Relaxed structures from a DFT study of interstitial Mo at the ⟨100⟩ edge dislocation in Mo (Im-3m)

They can include metastable forms and reference structures, such as a clean host or a free molecule. Learned potentials proposed many of the starting structures, and made any amorphous part.

The defect in the dipole's cell (Mo589), relaxed in PBEsol with the first 380 atoms held:
589
Lattice="33.1361 0 0 0.0801 30.9729 2.2131 0 0 8.8525" pbc="T T T"
Mo 2.434 0.115 2.214
Mo 5.752 0.269 2.214
Mo 12.323 0.321 2.215
Mo 9.05 0.395 2.215
Mo 30.522 2.029 2.214
Mo 0.67 2.172 2.214
Mo 3.99 2.324 2.214
Mo 14.122 2.3 2.215
Mo 7.349 2.524 2.214
Mo 10.694 2.629 2.215
Mo 22.416 4.029 2.215
Mo 25.617 4.036 2.215
Mo 19.206 4.133 2.215
Mo 28.83 4.128 2.214
Mo 15.973 4.303 2.215
Mo 32.056 4.253 2.214
Mo 2.166 4.386 2.214
Mo 5.458 4.538 2.214
Mo 12.685 4.525 2.216
Mo 8.857 4.796 2.215
Mo 24.039 6.228 2.215
Mo 20.884 6.273 2.215
Mo 27.196 6.273 2.215
Mo 17.724 6.394 2.215
Mo 30.359 6.372 2.214
Mo 0.39 6.494 2.215
Mo 3.573 6.622 2.215
Mo 11.289 6.626 2.218
Mo 14.548 6.554 2.215
Mo 6.757 6.777 2.215
Mo 19.416 8.543 2.215
Mo 22.511 8.459 2.215
Mo 25.614 8.457 2.215
Mo 28.721 8.528 2.214
Mo 31.82 8.642 2.214
Mo 16.344 8.687 2.215
Mo 1.76 8.773 2.214
Mo 13.34 8.846 2.216
Mo 4.787 8.926 2.214
Mo 7.712 9.121 2.216
Mo 10.466 9.086 2.216
Mo 21.018 10.728 2.215
Mo 24.078 10.677 2.214
Mo 27.144 10.715 2.214
Mo 30.202 10.817 2.214
Mo 17.98 10.856 2.215
Mo 0.104 10.951 2.214
Mo 14.979 11.032 2.215
Mo 3.113 11.105 2.214
Mo 12.019 11.245 2.215
Mo 6.087 11.284 2.215
Mo 9.059 11.44 2.216
Mo 22.566 12.93 2.214
Mo 25.606 12.921 2.214
Mo 19.54 13.039 2.215
Mo 28.644 13.005 2.214
Mo 31.664 13.139 2.214
Mo 16.539 13.212 2.215
Mo 1.531 13.295 2.214
Mo 13.554 13.409 2.215
Mo 4.524 13.46 2.214
Mo 7.526 13.598 2.215
Mo 10.556 13.59 2.215
Mo 30.127 15.33 2.214
Mo 33.128 15.487 2.214
Mo 2.993 15.645 2.214
Mo 15.066 15.583 2.214
Mo 6.005 15.781 2.215
Mo 9.036 15.83 2.215
Mo 12.066 15.757 2.214
Mo 1.456 17.835 2.215
Mo 13.58 17.935 2.214
Mo 4.477 17.969 2.215
Mo 10.555 18.044 2.214
Mo 7.514 18.054 2.215
Mo 33.016 20.023 2.215
Mo 2.918 20.157 2.215
Mo 12.102 20.246 2.214
Mo 5.977 20.26 2.215
Mo 9.043 20.297 2.214
Mo 1.3 22.333 2.214
Mo 4.4 22.446 2.214
Mo 7.506 22.517 2.214
Mo 10.61 22.515 2.213
Mo 2.761 24.602 2.214
Mo 5.925 24.702 2.214
Mo 9.081 24.747 2.214
Mo 1.064 26.721 2.214
Mo 4.29 26.847 2.214
Mo 7.504 26.938 2.214
Mo 10.705 26.945 2.214
Mo 2.599 28.945 2.214
Mo 5.874 29.08 2.214
Mo 12.366 29.101 2.214
Mo 9.124 29.161 2.214
Mo 0.778 0.038 4.427
Mo 4.091 0.192 4.427
Mo 13.983 0.196 4.428
Mo 7.407 0.346 4.428
Mo 10.68 0.395 4.428
Mo 32.161 2.1 4.427
Mo 2.322 2.247 4.427
Mo 15.801 2.174 4.428
Mo 5.661 2.414 4.427
Mo 12.339 2.514 4.428
Mo 9 2.595 4.428
Mo 24.013 4.018 4.428
Mo 20.811 4.069 4.428
Mo 27.222 4.077 4.428
Mo 17.583 4.215 4.428
Mo 30.44 4.188 4.428
Mo 0.538 4.319 4.428
Mo 14.342 4.405 4.428
Mo 3.791 4.456 4.427
Mo 7.144 4.661 4.428
Mo 10.455 4.899 4.429
Mo 22.459 6.238 4.428
Mo 25.615 6.241 4.428
Mo 19.301 6.326 4.428
Mo 28.774 6.317 4.427
Mo 31.938 6.432 4.428
Mo 16.128 6.475 4.428
Mo 1.97 6.557 4.427
Mo 12.932 6.615 4.43
Mo 5.148 6.69 4.428
Mo 8.415 6.878 4.427
Mo 24.06 8.447 4.428
Mo 20.96 8.493 4.428
Mo 27.167 8.486 4.428
Mo 17.872 8.609 4.428
Mo 30.271 8.582 4.427
Mo 0.225 8.705 4.427
Mo 3.281 8.844 4.428
Mo 14.824 8.769 4.429
Mo 11.86 8.926 4.429
Mo 6.259 9.002 4.428
Mo 9.098 9.301 4.43
Mo 22.546 10.692 4.428
Mo 25.611 10.685 4.427
Mo 19.496 10.786 4.428
Mo 28.675 10.76 4.427
Mo 16.474 10.94 4.428
Mo 31.725 10.88 4.427
Mo 1.613 11.026 4.427
Mo 13.495 11.123 4.428
Mo 4.602 11.191 4.428
Mo 7.555 11.398 4.428
Mo 10.557 11.389 4.429
Mo 24.086 12.912 4.427
Mo 21.05 12.973 4.428
Mo 27.127 12.953 4.427
Mo 18.036 13.118 4.428
Mo 30.156 13.068 4.427
Mo 0.031 13.216 4.427
Mo 15.046 13.31 4.428
Mo 3.028 13.378 4.427
Mo 6.022 13.54 4.428
Mo 12.062 13.508 4.428
Mo 9.043 13.622 4.428
Mo 31.628 15.407 4.428
Mo 1.492 15.567 4.427
Mo 4.498 15.715 4.428
Mo 13.567 15.676 4.427
Mo 7.518 15.821 4.428
Mo 10.553 15.811 4.428
Mo 33.089 17.759 4.428
Mo 2.965 17.906 4.428
Mo 5.994 18.022 4.428
Mo 12.071 18.002 4.427
Mo 9.035 18.062 4.428
Mo 1.396 20.094 4.428
Mo 4.446 20.214 4.428
Mo 7.51 20.289 4.427
Mo 10.575 20.283 4.427
Mo 2.85 22.392 4.428
Mo 5.954 22.488 4.427
Mo 9.06 22.527 4.427
Mo 1.182 24.542 4.427
Mo 4.346 24.657 4.427
Mo 7.506 24.734 4.427
Mo 10.661 24.736 4.427
Mo 2.68 26.786 4.427
Mo 5.898 26.898 4.427
Mo 12.31 26.905 4.427
Mo 9.107 26.956 4.427
Mo 0.96 28.874 4.427
Mo 4.24 29.016 4.427
Mo 7.503 29.132 4.427
Mo 10.745 29.151 4.428
Mo 32.342 30.936 4.427
Mo 2.434 0.115 6.641
Mo 5.753 0.269 6.64
Mo 12.323 0.321 6.641
Mo 9.05 0.395 6.641
Mo 30.522 2.029 6.641
Mo 0.67 2.172 6.641
Mo 3.99 2.324 6.64
Mo 14.122 2.3 6.641
Mo 7.349 2.524 6.641
Mo 10.694 2.629 6.641
Mo 22.416 4.029 6.641
Mo 25.617 4.036 6.641
Mo 19.206 4.133 6.641
Mo 28.83 4.128 6.641
Mo 15.973 4.303 6.641
Mo 32.056 4.253 6.641
Mo 2.166 4.386 6.641
Mo 5.458 4.538 6.64
Mo 12.685 4.525 6.642
Mo 8.857 4.797 6.641
Mo 24.039 6.228 6.641
Mo 20.884 6.273 6.641
Mo 27.196 6.273 6.641
Mo 17.724 6.394 6.641
Mo 30.359 6.372 6.64
Mo 0.39 6.494 6.641
Mo 3.573 6.622 6.641
Mo 11.289 6.626 6.643
Mo 14.548 6.554 6.642
Mo 6.757 6.777 6.641
Mo 19.416 8.543 6.641
Mo 22.511 8.459 6.641
Mo 25.614 8.457 6.641
Mo 28.721 8.528 6.641
Mo 31.82 8.642 6.64
Mo 16.344 8.687 6.642
Mo 1.76 8.773 6.64
Mo 13.34 8.846 6.643
Mo 4.787 8.926 6.641
Mo 7.712 9.121 6.642
Mo 10.466 9.086 6.643
Mo 21.018 10.728 6.641
Mo 24.078 10.677 6.641
Mo 27.144 10.715 6.64
Mo 30.202 10.817 6.64
Mo 17.98 10.856 6.641
Mo 0.104 10.951 6.64
Mo 14.979 11.032 6.641
Mo 3.113 11.105 6.64
Mo 12.019 11.245 6.641
Mo 6.087 11.284 6.641
Mo 9.059 11.44 6.642
Mo 22.566 12.93 6.641
Mo 25.606 12.921 6.64
Mo 19.54 13.039 6.641
Mo 28.644 13.005 6.64
Mo 31.664 13.139 6.64
Mo 16.539 13.212 6.641
Mo 1.531 13.295 6.64
Mo 13.554 13.409 6.641
Mo 4.524 13.46 6.64
Mo 7.526 13.598 6.641
Mo 10.556 13.59 6.641
Mo 30.127 15.33 6.64
Mo 33.128 15.487 6.64
Mo 2.993 15.645 6.641
Mo 15.066 15.583 6.64
Mo 6.005 15.781 6.641
Mo 9.036 15.83 6.641
Mo 12.066 15.757 6.641
Mo 1.456 17.835 6.641
Mo 13.58 17.935 6.64
Mo 4.477 17.969 6.641
Mo 10.555 18.044 6.64
Mo 7.514 18.054 6.641
Mo 33.016 20.023 6.641
Mo 2.918 20.157 6.641
Mo 12.102 20.246 6.64
Mo 5.977 20.26 6.641
Mo 9.043 20.297 6.64
Mo 1.3 22.333 6.641
Mo 4.4 22.446 6.641
Mo 7.506 22.517 6.64
Mo 10.61 22.515 6.64
Mo 2.761 24.602 6.641
Mo 5.925 24.702 6.64
Mo 9.081 24.747 6.64
Mo 1.064 26.721 6.64
Mo 4.29 26.847 6.64
Mo 7.504 26.938 6.64
Mo 10.705 26.945 6.64
Mo 2.599 28.945 6.64
Mo 5.874 29.08 6.64
Mo 12.366 29.101 6.641
Mo 9.124 29.161 6.64
Mo 0.778 0.038 8.854
Mo 4.091 0.192 8.854
Mo 13.983 0.196 8.854
Mo 7.407 0.346 8.854
Mo 10.68 0.395 8.855
Mo 32.161 2.1 8.854
Mo 2.322 2.247 8.854
Mo 15.801 2.174 8.855
Mo 5.661 2.414 8.854
Mo 12.339 2.514 8.855
Mo 9 2.595 8.855
Mo 24.013 4.018 8.855
Mo 20.811 4.069 8.854
Mo 27.222 4.077 8.854
Mo 17.583 4.215 8.854
Mo 30.44 4.188 8.854
Mo 0.538 4.319 8.854
Mo 14.341 4.405 8.855
Mo 3.791 4.456 8.854
Mo 7.144 4.661 8.855
Mo 10.456 4.897 8.856
Mo 22.459 6.238 8.855
Mo 25.615 6.241 8.855
Mo 19.301 6.326 8.855
Mo 28.774 6.317 8.854
Mo 31.938 6.432 8.855
Mo 16.128 6.475 8.855
Mo 1.97 6.557 8.854
Mo 12.932 6.615 8.857
Mo 5.148 6.69 8.855
Mo 8.415 6.878 8.854
Mo 24.06 8.447 8.855
Mo 20.96 8.493 8.855
Mo 27.167 8.486 8.854
Mo 17.872 8.609 8.855
Mo 30.271 8.582 8.854
Mo 0.225 8.705 8.854
Mo 3.281 8.844 8.854
Mo 14.824 8.769 8.856
Mo 11.86 8.926 8.856
Mo 6.259 9.002 8.855
Mo 9.098 9.301 8.856
Mo 22.546 10.692 8.854
Mo 25.611 10.685 8.854
Mo 19.496 10.786 8.855
Mo 28.675 10.76 8.854
Mo 16.474 10.94 8.855
Mo 31.725 10.88 8.854
Mo 1.613 11.026 8.854
Mo 13.495 11.123 8.855
Mo 4.602 11.192 8.854
Mo 7.555 11.398 8.854
Mo 10.557 11.389 8.855
Mo 24.086 12.912 8.854
Mo 21.05 12.973 8.854
Mo 27.127 12.953 8.854
Mo 18.036 13.118 8.855
Mo 30.156 13.068 8.854
Mo 0.031 13.216 8.854
Mo 15.046 13.31 8.855
Mo 3.028 13.378 8.854
Mo 6.022 13.54 8.855
Mo 12.062 13.508 8.855
Mo 9.043 13.622 8.855
Mo 31.628 15.407 8.854
Mo 1.492 15.567 8.854
Mo 4.498 15.715 8.855
Mo 13.567 15.676 8.854
Mo 7.518 15.821 8.855
Mo 10.553 15.811 8.854
Mo 33.089 17.759 8.855
Mo 2.965 17.906 8.854
Mo 5.994 18.022 8.855
Mo 12.071 18.002 8.854
Mo 9.035 18.062 8.854
Mo 1.396 20.094 8.855
Mo 4.446 20.214 8.854
Mo 7.51 20.289 8.854
Mo 10.575 20.283 8.854
Mo 2.85 22.392 8.854
Mo 5.954 22.488 8.854
Mo 9.06 22.527 8.854
Mo 1.182 24.542 8.854
Mo 4.346 24.657 8.854
Mo 7.506 24.734 8.854
Mo 10.661 24.736 8.853
Mo 2.68 26.786 8.854
Mo 5.898 26.898 8.854
Mo 12.31 26.905 8.854
Mo 9.107 26.956 8.854
Mo 0.96 28.874 8.854
Mo 4.24 29.016 8.854
Mo 7.503 29.132 8.854
Mo 10.745 29.151 8.854
Mo 32.342 30.936 8.854
Mo 24.236 26.109 2.13
Mo 15.664 0.071 2.215
Mo 23.998 1.812 2.215
Mo 20.756 1.885 2.214
Mo 27.243 1.891 2.215
Mo 17.468 2.07 2.215
Mo 24.085 15.145 2.214
Mo 21.058 15.216 2.215
Mo 27.114 15.193 2.214
Mo 18.055 15.384 2.213
Mo 22.566 17.39 2.212
Mo 25.592 17.379 2.214
Mo 28.596 17.506 2.216
Mo 19.566 17.553 2.217
Mo 31.591 17.673 2.215
Mo 16.578 17.754 2.214
Mo 24.063 19.551 2.211
Mo 21.093 19.714 2.213
Mo 27.041 19.682 2.218
Mo 18.128 19.924 2.214
Mo 30.017 19.855 2.216
Mo 15.131 20.111 2.214
Mo 25.441 21.843 2.229
Mo 22.641 21.884 2.203
Mo 28.373 22.03 2.223
Mo 19.749 22.106 2.217
Mo 31.381 22.193 2.217
Mo 16.751 22.277 2.214
Mo 13.693 22.427 2.214
Mo 29.599 24.343 2.222
Mo 18.529 24.412 2.221
Mo 32.745 24.48 2.218
Mo 15.378 24.577 2.214
Mo 12.229 24.701 2.214
Mo 27.719 26.441 2.218
Mo 20.383 26.472 2.243
Mo 30.974 26.594 2.215
Mo 17.126 26.675 2.212
Mo 13.905 26.842 2.213
Mo 22.431 28.372 2.246
Mo 25.752 28.422 2.212
Mo 18.964 28.699 2.221
Mo 29.147 28.658 2.218
Mo 32.457 28.807 2.215
Mo 15.637 28.916 2.215
Mo 24.071 30.571 2.215
Mo 20.789 30.676 2.23
Mo 27.36 30.697 2.218
Mo 17.429 30.924 2.216
Mo 30.686 30.863 2.216
Mo 26.475 24.187 2.271
Mo 21.743 24.317 2.382
Mo 22.379 1.826 4.429
Mo 25.617 1.837 4.429
Mo 19.113 1.972 4.425
Mo 28.878 1.959 4.427
Mo 22.569 15.166 4.427
Mo 25.601 15.155 4.427
Mo 19.555 15.294 4.428
Mo 28.621 15.255 4.427
Mo 16.561 15.483 4.427
Mo 24.078 17.36 4.427
Mo 27.096 17.432 4.427
Mo 21.06 17.46 4.427
Mo 30.093 17.589 4.428
Mo 18.073 17.654 4.427
Mo 15.082 17.851 4.427
Mo 22.565 19.591 4.426
Mo 25.561 19.584 4.428
Mo 19.615 19.83 4.426
Mo 28.526 19.769 4.428
Mo 31.515 19.939 4.428
Mo 16.634 20.022 4.427
Mo 13.618 20.184 4.427
Mo 24.008 21.713 4.426
Mo 21.213 22.006 4.424
Mo 26.884 21.952 4.428
Mo 29.863 22.118 4.428
Mo 18.257 22.187 4.426
Mo 32.906 22.265 4.428
Mo 15.225 22.358 4.426
Mo 12.151 22.479 4.427
Mo 24.738 24.117 4.431
Mo 28.019 24.278 4.428
Mo 20.086 24.353 4.423
Mo 31.177 24.416 4.428
Mo 16.937 24.496 4.426
Mo 13.797 24.647 4.426
Mo 22.66 26.1 4.425
Mo 25.977 26.314 4.428
Mo 29.352 26.525 4.428
Mo 18.726 26.588 4.426
Mo 32.594 26.658 4.427
Mo 15.509 26.763 4.427
Mo 24.117 28.355 4.427
Mo 20.759 28.476 4.428
Mo 27.458 28.551 4.428
Mo 30.808 28.734 4.428
Mo 17.29 28.814 4.427
Mo 13.994 29.017 4.428
Mo 22.439 30.595 4.427
Mo 25.713 30.616 4.427
Mo 19.125 30.796 4.427
Mo 29.023 30.781 4.428
Mo 21.745 24.32 6.461
Mo 15.667 0.068 6.641
Mo 23.999 1.812 6.641
Mo 20.754 1.882 6.641
Mo 27.244 1.891 6.641
Mo 17.466 2.071 6.641
Mo 24.085 15.145 6.639
Mo 21.058 15.216 6.639
Mo 27.114 15.193 6.639
Mo 18.055 15.384 6.642
Mo 22.566 17.39 6.641
Mo 25.592 17.379 6.64
Mo 28.596 17.506 6.64
Mo 19.566 17.553 6.636
Mo 31.591 17.673 6.641
Mo 16.578 17.754 6.639
Mo 24.062 19.552 6.642
Mo 21.093 19.714 6.64
Mo 27.041 19.682 6.636
Mo 18.128 19.925 6.638
Mo 30.017 19.855 6.641
Mo 15.131 20.111 6.639
Mo 25.44 21.844 6.625
Mo 22.641 21.884 6.646
Mo 28.373 22.03 6.633
Mo 19.749 22.107 6.634
Mo 31.38 22.194 6.639
Mo 16.751 22.277 6.638
Mo 13.693 22.427 6.639
Mo 26.475 24.186 6.587
Mo 29.599 24.343 6.633
Mo 18.529 24.411 6.63
Mo 32.745 24.48 6.638
Mo 15.378 24.577 6.638
Mo 12.229 24.701 6.64
Mo 27.72 26.44 6.638
Mo 20.379 26.472 6.607
Mo 30.974 26.593 6.64
Mo 17.125 26.675 6.641
Mo 13.905 26.842 6.641
Mo 22.432 28.371 6.609
Mo 25.754 28.424 6.644
Mo 18.963 28.7 6.632
Mo 29.148 28.658 6.638
Mo 32.457 28.807 6.64
Mo 15.637 28.916 6.64
Mo 24.071 30.571 6.64
Mo 20.789 30.677 6.624
Mo 27.36 30.697 6.638
Mo 17.429 30.924 6.638
Mo 30.686 30.864 6.639
Mo 24.242 26.11 6.726
Mo 22.814 24.058 8.844
Mo 22.379 1.826 8.852
Mo 25.617 1.837 8.853
Mo 19.113 1.972 8.856
Mo 28.879 1.958 8.855
Mo 22.569 15.165 8.853
Mo 25.602 15.154 8.853
Mo 19.554 15.293 8.854
Mo 28.622 15.254 8.853
Mo 16.56 15.482 8.854
Mo 24.077 17.36 8.853
Mo 27.098 17.433 8.853
Mo 21.058 17.459 8.853
Mo 30.094 17.591 8.854
Mo 18.07 17.655 8.853
Mo 15.082 17.85 8.853
Mo 22.57 19.596 8.852
Mo 25.57 19.581 8.854
Mo 19.607 19.816 8.853
Mo 28.535 19.766 8.854
Mo 31.519 19.938 8.854
Mo 16.63 20.023 8.853
Mo 13.616 20.184 8.853
Mo 24.06 21.702 8.852
Mo 21.182 21.947 8.851
Mo 26.938 21.917 8.854
Mo 29.886 22.115 8.855
Mo 18.247 22.19 8.852
Mo 32.913 22.265 8.854
Mo 15.222 22.359 8.853
Mo 12.152 22.479 8.853
Mo 25.231 24.01 8.858
Mo 20.048 24.322 8.851
Mo 28.121 24.257 8.854
Mo 31.196 24.416 8.854
Mo 16.946 24.501 8.852
Mo 13.802 24.647 8.853
Mo 22.014 26.431 8.85
Mo 26.134 26.352 8.854
Mo 29.371 26.522 8.854
Mo 18.752 26.581 8.852
Mo 32.597 26.659 8.854
Mo 15.518 26.763 8.853
Mo 24.077 28.36 8.854
Mo 20.631 28.583 8.852
Mo 27.483 28.572 8.855
Mo 30.813 28.737 8.854
Mo 17.29 28.813 8.853
Mo 13.995 29.016 8.854
Mo 22.43 30.591 8.854
Mo 25.709 30.613 8.854
Mo 19.105 30.811 8.853
Mo 29.028 30.787 8.854
